Computed values

Within r2SCAN + Landauer transport, bcc-W(110)/Ti3SiN4/bcc-W(110) with a roughly 10 Å melt-quenched Ti3SiN4 layer (most stable of 3 small samples, stacking sequence given bottom to top, close-packed rows aligned) (remark: this method missed its lab check on sharp joins of pure metals; a learned potential made the glass) is found to have a specific resistance of 8.11 fΩ m², a mean electron reflection probability of 86.7 % and a Landauer conductance per area of 0.1069 ×10¹⁵ S/m².